First-principles data

| crystal | symmetry | system | functional | N(E) within ~0.4 eV of EF [states/eV per atom] |
|---|---|---|---|---|
| Ti2Mo2C3Si | P63/mmc | -2.4% biaxial strain in the (0001) plane, other dimensions held | DFT (LDA) | 0.444 |